HSE06 run on AlZr4As [No. 124], (1 0 1) surface plane, 6.3 Å film finished: computed energy gap = 0.00 eV
rVV10 run on VB2F8 [No. 12], neutral boron interstitial, 33-atom cell (remark: doubtful) finished: computed largest spacing between adjacent energy levels near the Fermi level = 0.791 eV